DFT results

compound	symmetry	theory	result
Ag$_{2}$AsTeS$_{4}$	P1	r²SCAN+rVV10	free-carrier plasma frequency 2.17 eV; Fermi velocity v$_{F}$ (rms) 4.35 ×10⁵ m/s; ρ$_{0}$ × λ 46.3 ×10⁻¹⁶ Ω m²; minimum plasma frequency 0.60 eV; largest principal plasma frequency 2.85 eV; ρλ product along the best axis 28.2 ×10⁻¹⁶ Ω m²
LaCo$_{4}$Si$_{4}$	I4/m	DFT-r2SCAN	atomic volume 14.2 Å^3/atom
Li$_{4}$MgAu$_{2}$Sn	P$\bar{4}$m2	DFT-r2SCAN	Li–Au nearest-neighbor distance 2.77 Å; Mg–Au nearest-neighbor distance 2.77 Å; shortest Li–Li bond length 2.78 Å; Li–Sn nearest-neighbor distance 2.80 Å
SrCa$_{2}$Si$_{6}$	C2/m	DFT-r2SCAN	shortest Si–Si bond length 2.39 Å; Ca–Si nearest-neighbor distance 3.02 Å; Sr–Si nearest-neighbor distance 3.12 Å
Cs2KAmCl6	Fm-3m	r²SCAN+rVV10	formation energy -2.38 eV atom⁻¹
MoPd$_{2}$Au	P4/mmm	DFT-r2SCAN	PDOS(E$_{F}$) of molybdenum 4d orbitals per eV per atom of Mo 1.05; PDOS(E$_{F}$) of palladium 4d orbitals per eV per atom of Pd 0.34; PDOS(E$_{F}$) of gold 5d orbitals per eV per atom of Au 0.15
Ag$_{2}$PtI$_{5}$	Cm	r²SCAN+rVV10	silver 4d occupation number per atom 9.9; centroid of the occupied Ag 4d PDOS (E$_{F}$ = 0) -3.38 eV; platinum 5d occupation number per atom 8.7; centroid of the occupied Pt 5d PDOS (E$_{F}$ = 0) -3.33 eV; iodine 5p occupation number per atom 5.2; centroid of the occupied I 5p PDOS (E$_{F}$ = 0) -2.72 eV
Ta$_{2}$Ga$_{3}$Al	C2/m	DFT-r2SCAN	tantalum 5d occupation number per atom 4.2; centroid of the occupied Ta 5d PDOS (E$_{F}$ = 0) -2.42 eV; gallium 4s occupation number per atom 1.0; centroid of the occupied Ga 4s PDOS (E$_{F}$ = 0) -6.52 eV; gallium 4p occupation number per atom 2.1; centroid of the occupied Ga 4p PDOS (E$_{F}$ = 0) -3.70 eV